Computed values

Calculations on Ti6BeTe2 (space group P-62m) with DFT (r2SCAN) yield a magnetic moment of 0.00 μB/atom.
Calculations on V2Mo2C3 (space group C2/m) with DFT (PBEsol) yield a magnetic moment of 0.00 μB/atom.